Relaxed structures from a DFT study of the recoil ejection of HfF from the surface of a rearranged form of amorphous HfO2 with F, then modified (added HF: 1.7 per nm²)

They can include metastable forms, forms that only their symmetry keeps from distorting, and reference structures, such as a clean host or a free molecule. Many lattices were held, and may come from another functional. Learned potentials proposed many of the starting structures, and made any amorphous part.

A slab (10 F, 8 H, 28 Hf and 55 O atoms), relaxed in r2SCAN with the first 49 atoms held:
101
Lattice="11.0452 0 0 -0.3012 10.8186 0 0 0 26.6" pbc="T T F"
H 3.936 6.808 2
O 4.147 7.473 2.655
H 0.503 1.544 3.021
H 2.618 3.776 3.005
O 1.034 0.885 3.479
O 1.971 3.436 3.627
H 6.892 8.544 3.691
O 1.544 9.102 3.869
O 9.528 8.735 4.066
Hf 3.057 7.979 4.209
H 4.377 10.627 4.22
O 2.018 6.307 4.3
O 4.565 9.685 4.311
O 6.901 8.257 4.61
Hf -0.088 9.996 4.558
O 10.165 4.413 4.75
Hf 2.333 1.742 4.914
O 4.261 1.958 4.916
Hf 1.026 4.792 4.981
H 6.879 6.044 4.958
O 9.872 0.572 5.287
O 6.962 5.309 5.578
O 7.571 2.533 5.751
Hf 8.725 8.243 5.782
O 1.72 0.124 5.932
Hf 5.617 9.168 6.042
O 1.548 3.061 6.13
Hf 8.717 4.309 6.109
O 3.958 7.954 6.117
Hf 5.618 2.347 6.356
O 9.403 6.454 6.39
O 10.53 9.066 6.431
O 5.564 0.263 6.567
Hf 8.797 1.012 6.78
O 7.66 9.826 6.836
O 0.983 5.385 6.872
O 5.046 4.194 6.951
O 6.887 7.56 6.973
O 9.74 2.813 7.216
Hf 6.206 5.764 7.69
O 1.466 8.172 7.661
Hf 0.733 10.249 7.7
Hf -0.152 6.857 7.828
Hf 0.517 3.438 7.92
O 7.726 4.499 7.956
O 4.279 2.079 8.061
O 6.846 1.814 8.203
Hf 3.387 7.977 8.179
O 5.192 9.052 8.168
O 9.927 0.195 8.263
O 0.952 1.493 8.346
O 4.214 6.15 8.372
Hf 5.175 0.298 8.649
O 10.309 5.043 8.613
O 2.769 10.162 8.552
Hf 4.052 3.924 8.84
O 9.404 8.115 8.824
Hf 7.37 8.743 8.762
O 2.059 4.047 9.18
O 6.879 6.848 9.39
Hf 7.466 3.217 9.528
O 5.822 4.331 9.636
O 6.657 10.456 9.588
O 0.42 9.897 9.703
O 0.422 6.84 9.923
Hf 10.705 1.066 9.985
O -0.069 3.137 10.232
O 2.972 8.101 10.224
O 8.731 1.722 10.338
O 4.326 0.264 10.483
O 3.8 2.76 10.592
Hf 10.319 5.123 10.598
O 8.328 4.737 10.735
Hf 2.212 10.11 10.704
Hf 10.164 8.588 10.754
O 1.507 1.188 11.011
F 6.374 1.984 11.047
O 7.9 8.672 10.952
Hf 1.92 3.267 11.109
Hf 7.521 6.61 11.238
Hf 7.906 0.131 11.336
O 3.328 5.237 11.343
O 9.598 10.472 11.321
Hf 1.919 6.851 11.389
O 9.508 6.806 11.605
F 5.511 7.159 11.746
O 0.874 5.005 11.82
O 0.958 8.6 11.836
Hf 4.545 1.538 12.034
F 5.751 10.664 12.249
F 5.183 3.634 12.622
F 2.978 10.799 12.616
Hf 4.64 5.565 12.745
F 2.861 2.577 12.886
F 6.794 5.611 12.907
F 8.078 0.99 13.123
F 3.158 7.059 13.061
H 6.551 1.254 13.866
O 5.614 1.551 14.002
H 5.634 2.407 14.452
F 4.285 5.228 14.582
